Simulation summary

Ru (0001), bare, reaction RuCp2 → C10H9Ru* + H* (by C-H scission; RuCp2 = bis(cyclopentadienyl)ruthenium) at a full inhibitor layer of butanethiol (bound by BuSH → C4H9S* + ½ H2; 5.7 per nm²), less one molecule per cell,, supercell area 1.57 nm², p_gas = 10 Pa | transition-state theory on optB88-vdW//r2SCAN+rVV10 (remark: not checked against measurements; an unconfirmed saddle; assumes that the H is carried off; with estimated vibrations) | log10 of the net rate per site in s⁻¹, ignoring competing reactions (150 °C) -7.0 | log10 of the net rate per site in s⁻¹, ignoring competing reactions (250 °C) -5.7 | log10 of the net rate per site in s⁻¹, ignoring competing reactions (350 °C) -4.8
a-TiO2 slab with 4.1 surface OH per nm², reaction Ru(tmm)(CO)3 → Ru(tmm)(CO)2* + CO (Ru(tmm)(CO)3 = tricarbonyl(trimethylenemethane)ruthenium) at a full inhibitor layer of butylphosphonic acid (bound by BuPO3H2 + OH* → PC4H10O3* + H2O; 3.4 per nm²), supercell area 1.46 nm², p_gas = 10 Pa | transition-state theory on optB88-vdW//r2SCAN+rVV10 (remark: not checked against measurements; one patch of a glass that a learned potential made; with estimated vibrations) | log10 of the net rate per site in s⁻¹, ignoring competing reactions (150 °C) -18.1 | log10 of the net rate per site in s⁻¹, ignoring competing reactions (250 °C) -14.8 | log10 of the net rate per site in s⁻¹, ignoring competing reactions (350 °C) -12.6
amorphous SiO2 with 4.1 OH per nm², reaction O-H* + Mo(PhEt)2 → O-Mo(PhEt)(PhEt·H)* (Mo(PhEt)2 = bis(ethylbenzene)molybdenum) at a full inhibitor layer of acetic acid (bound by AcOH + OH* → C2H3O2* + H2O; 3.4 per nm²), less one molecule per cell,, 1.45 nm² cell, gas at 10 Pa | transition-state theory on HSE06-D3(BJ)//r2SCAN+rVV10 (remark: not checked against measurements; a structure isn't fully relaxed; an unconfirmed saddle; one patch of a glass that a learned potential made; the product can fall back, so it assumes a further step that takes 1 s; the slab has a lower form; with estimated vibrations) | log10 of the net rate per site in s⁻¹, ignoring competing reactions (150 °C) -27.4 | log10 of the net rate per site in s⁻¹, ignoring competing reactions (250 °C) -25.1 | log10 of the net rate per site in s⁻¹, ignoring competing reactions (350 °C) -23.6
a-Si3N4 with 4.3 NH2/nm² and 4.3 NH/nm², reaction N-H* + Hf(NMe2)4 → N-Hf(NMe2)3* + HNMe2 (Hf(NMe2)4 = tetrakis(dimethylamido)hafnium) at a full inhibitor layer of hexafluoroacetylacetone (enol) (bound by Hhfac + NH2* → C5HO2F6* + NH3; 1.7 per nm²), less one molecule per cell,, supercell area 1.16 nm², p_gas = 10 Pa | transition-state theory on HSE06-D3(BJ)//r2SCAN+rVV10 (remark: not checked against measurements; its edge-sharing tetrahedra may be unusually reactive; one patch of a glass that a learned potential made; the slab has a lower form; with estimated vibrations) | log10 of the net rate per site in s⁻¹, ignoring competing reactions (150 °C) 1.8 | log10 of the net rate per site in s⁻¹, ignoring competing reactions (250 °C) 0.6 | log10 of the net rate per site in s⁻¹, ignoring competing reactions (350 °C) -0.2
a-HfO2 slab with 6.7 surface OH per nm², reaction ZrCp(NMe2)3 → Zr(C5H5)(NMe2)2* + NMe2* (ZrCp(NMe2)3 = (cyclopentadienyl)tris(dimethylamido)zirconium), supercell area 1.19 nm², p_gas = 10 Pa | transition-state theory on rev-vdW-DF2//r2SCAN+rVV10 (remark: this method missed its lab check on sticking probabilities; a lower path may exist; includes a rearrangement of the surface; one patch of a glass that a learned potential made; the product can fall back, so it assumes a further step that takes 1 s; the saddle may be that of another motion; with estimated vibrations) | log10 of the net rate per site in s⁻¹, ignoring competing reactions (150 °C) -17.8 | log10 of the net rate per site in s⁻¹, ignoring competing reactions (250 °C) -18.0 | log10 of the net rate per site in s⁻¹, ignoring competing reactions (350 °C) -18.0 | log10 of the net rate per site in s⁻¹, ignoring competing reactions (450 °C) -18.1
Cu (111), bare, reaction [C5H3N]H* + RuO4 → [C5H3N]ORuO2(OH)* at a full inhibitor layer of pyridine (bound by pyridine → C5H4N* + ½ H2; 4.7 per nm²), supercell area 1.48 nm², p_gas = 10 Pa | transition-state theory on optB88-vdW//r2SCAN+rVV10 (remark: not checked against measurements; with estimated vibrations) | log10 of the net rate per site in s⁻¹, ignoring competing reactions (150 °C) -0.2 | log10 of the net rate per site in s⁻¹, ignoring competing reactions (250 °C) 1.9 | log10 of the net rate per site in s⁻¹, ignoring competing reactions (350 °C) 1.8
a-Ta2O5 (4.7 OH nm⁻²) with coadsorbed MoCl4* + Cl* from MoCl5 (one surface O abstracted by Mo in the relaxed structure), reaction MoOCl4* + H2 → MoHCl4(OH)*, supercell area 1.27 nm², p_gas = 10 Pa | transition-state theory on optB88-vdW//r2SCAN+rVV10 (remark: not checked against measurements; a higher saddle may lie on the way; one patch of a glass that a learned potential made; the precursor's own reaction is doubtful; the product can fall back, so it assumes a further step that takes 1 s; the reference surface relaxed to a lower form; the slab has a lower form; with estimated vibrations) | log10 of the net rate per site in s⁻¹, ignoring competing reactions (150 °C) -23.3 | log10 of the net rate per site in s⁻¹, ignoring competing reactions (250 °C) -21.1 | log10 of the net rate per site in s⁻¹, ignoring competing reactions (350 °C) -19.6 | log10 of the net rate per site in s⁻¹, ignoring competing reactions (450 °C) -18.5
a-Al2O3 slab with 7.2 surface OH per nm², reaction [C2H3O2]* + Hf(NMe2)4 → NMe2* + [C2H3O2]Hf(NMe2)3* (Hf(NMe2)4 = tetrakis(dimethylamido)hafnium) at a full inhibitor layer of acetic acid (bound by AcOH + OH* → C2H3O2* + H2O; 5.4 per nm²), less one molecule per cell,, supercell area 1.11 nm², p_gas = 10 Pa | transition-state theory on rev-vdW-DF2//r2SCAN+rVV10 (remark: not checked against measurements; in the adsorbed product the ligand only bridges to the surface; one patch of a glass that a learned potential made; the product can fall back, so it assumes a further step that takes 1 s; the reference layer relaxed to a lower form; the slab has a lower form; with estimated vibrations) | log10 of the net rate per site in s⁻¹, ignoring competing reactions (150 °C) -18.3 | log10 of the net rate per site in s⁻¹, ignoring competing reactions (250 °C) -16.0 | log10 of the net rate per site in s⁻¹, ignoring competing reactions (350 °C) -15.6
(2×1)-O/Mo(110) with 1/2 ML of O at 3-fold sites, reaction SiMe3(NMe2) → C5H14NSi* + H* (by C-H scission, on the surface's metal atoms; SiMe3(NMe2) = (dimethylamino)trimethylsilane), supercell area 1.12 nm², p_gas = 10 Pa | transition-state theory on rev-vdW-DF2//r2SCAN+rVV10 (remark: this method missed its lab check on sticking probabilities; assumes that the H is carried off) | log10 of the net rate per site in s⁻¹, ignoring competing reactions (150 °C) 4.2 | log10 of the net rate per site in s⁻¹, ignoring competing reactions (250 °C) 3.6 | log10 of the net rate per site in s⁻¹, ignoring competing reactions (350 °C) 3.0 | log10 of the net rate per site in s⁻¹, ignoring competing reactions (450 °C) 2.6
W (110), bare, reaction C7H5O* + H2 → benzaldehyde + H* at a full inhibitor layer of benzaldehyde (bound by benzaldehyde → C7H5O* + ½ H2; 2.0 per nm²), supercell area 1.48 nm², p_gas = 10 Pa | transition-state theory on rev-vdW-DF2//r2SCAN+rVV10 (remark: r2SCAN+rVV10 missed its lab check on layers' densities and losses; a lower path may exist; the loss may only thin the layer; with estimated vibrations) | log10 of the net rate per site in s⁻¹, ignoring competing reactions (150 °C) -37.2 | log10 of the net rate per site in s⁻¹, ignoring competing reactions (250 °C) -26.2 | log10 of the net rate per site in s⁻¹, ignoring competing reactions (350 °C) -19.3 | log10 of the net rate per site in s⁻¹, ignoring competing reactions (450 °C) -15.3
Cu2O(100) surface bearing 5.6 bridging OH groups per nm², representing the native oxide of copper, reaction C4H9S* → C4H8 + SH* at a full inhibitor layer of butanethiol (bound by BuSH + OH* → C4H9S* + H2O; 5.6 per nm²), slab cell with a surface area of 1.43 nm² | transition-state theory on r2SCAN+rVV10 (remark: this method missed its lab check on layers' densities and losses) | log10 of the net rate per site in s⁻¹, ignoring competing reactions (150 °C) -14.8 | log10 of the net rate per site in s⁻¹, ignoring competing reactions (250 °C) -9.5 | log10 of the net rate per site in s⁻¹, ignoring competing reactions (350 °C) -5.8 | log10 of the net rate per site in s⁻¹, ignoring competing reactions (450 °C) -3.2
bare TiN(100), reaction Ru(C6H6)(chd) → Ru(chd)* + C6H6* (Ru(C6H6)(chd) = (benzene)(1,3-cyclohexadiene)ruthenium) at a full inhibitor layer of butanethiol (bound by BuSH → C4H9S* + ½ H2; 5.6 per nm²), less one molecule per cell,, 1.78 nm² cell, gas at 10 Pa | transition-state theory on r2SCAN+rVV10 (remark: not checked against measurements; from a constrained structure, not a true saddle; its electronic state is in doubt; the final products' energy is unknown; the inhibitors move aside, over an unknown barrier; the reference layer relaxed to a lower form; with estimated vibrations) | log10 of the net rate per site in s⁻¹, ignoring competing reactions (150 °C) -45.8 | log10 of the net rate per site in s⁻¹, ignoring competing reactions (250 °C) -37.2 | log10 of the net rate per site in s⁻¹, ignoring competing reactions (350 °C) -31.4
disordered RuO2 layer on Ru(0001), with 3.8 OH per nm² (a model of ruthenium's native oxide), reaction HfCl4 → HfCl3* + Cl* at a full inhibitor layer of aniline (bound by aniline + OH* → C6H6N* + H2O; 3.8 per nm²), 1.57 nm² cell, gas at 10 Pa | transition-state theory on r2SCAN+rVV10 (remark: not checked against measurements; from a constrained structure, not a true saddle; its electronic state is in doubt; one patch of a glass that a learned potential made; other bonds change too; the product can fall back, so it assumes a further step that takes 1 s; the top may be a constrained point on the way into the layer; with estimated vibrations) | log10 of the net rate per site in s⁻¹, ignoring competing reactions (150 °C) -8.9 | log10 of the net rate per site in s⁻¹, ignoring competing reactions (250 °C) -8.0 | log10 of the net rate per site in s⁻¹, ignoring competing reactions (350 °C) -8.9
Co (0001), bare, reaction Ru(tmm)(CO)3 → C7H5O3Ru* + H* (by C-H scission; Ru(tmm)(CO)3 = tricarbonyl(trimethylenemethane)ruthenium) at a full inhibitor layer of aniline (bound by aniline → C6H6N* + ½ H2; 2.0 per nm²), less one molecule per cell,, supercell area 1.47 nm², p_gas = 10 Pa | transition-state theory on rev-vdW-DF2//r2SCAN+rVV10 (remark: not checked against measurements; from a constrained structure, not a true saddle; other bonds change too; the inhibitors move aside, over an unknown barrier; the top may be a constrained point on the way into the layer; with estimated vibrations) | log10 of the net rate per site in s⁻¹, ignoring competing reactions (150 °C) -3.6 | log10 of the net rate per site in s⁻¹, ignoring competing reactions (250 °C) -3.3 | log10 of the net rate per site in s⁻¹, ignoring competing reactions (350 °C) -3.0
amorphous Si2N2O slab bearing NH2 (1.7 nm⁻²), OH (3.4 nm⁻²) and NH (3.4 nm⁻²), reaction N-H* + HfCp(NMe2)3 → N-Hf(C5H5)(NMe2)2* + HNMe2 (HfCp(NMe2)3 = (cyclopentadienyl)tris(dimethylamido)hafnium), supercell area 1.18 nm², p_gas = 10 Pa | transition-state theory on ωB97M-V//r2SCAN+rVV10 (remark: r2SCAN+rVV10 missed its lab check on sticking probabilities; a lower path may exist; its edge-sharing tetrahedra may be unusually reactive; one patch of a glass that a learned potential made; the slab has a lower form; with estimated vibrations) | log10 of the net rate per site in s⁻¹, ignoring competing reactions (150 °C) 1.6 | log10 of the net rate per site in s⁻¹, ignoring competing reactions (250 °C) 0.7 | log10 of the net rate per site in s⁻¹, ignoring competing reactions (350 °C) 0.1 | log10 of the net rate per site in s⁻¹, ignoring competing reactions (450 °C) -0.3